the Si-terminated HfSi(210) slab with SiI₃OCH₃ adsorbed (bulk axes b < c < a) was studied in optB88-vdW//rev-vdW-DF2 (remark: the same calculation in rev-vdW-DF2 missed its lab check on binding energies; an adsorbate has partly split; some starts fell apart, so it may be short-lived), where its harmonic free energy of adsorption at 10 Pa (200 °C) equals -1.51 eV, its harmonic free energy of adsorption at 10 Pa (300 °C) equals -1.25 eV and its harmonic free energy of adsorption at 10 Pa (400 °C) equals -0.99 eV.